Calculated properties

Calculations on the aqueous cleavage of the Ge-Si bond of Ge(OH)3-SiH3 (a cluster model of SiGe) by F⁻ with NH4⁺ (3 further explicit waters, etchant at 1 mol/L, its parts already together, associative path) with B3LYP-D4/C-PCM (remark: this method missed its lab check; ωB97M-V's barriers for Ge and SiGe are far above those from measured etch rates) yield a free energy difference at 25 °C between the two points that fix the ωB97M-V barrier (upper minus lower) of 174.2 kJ/mol.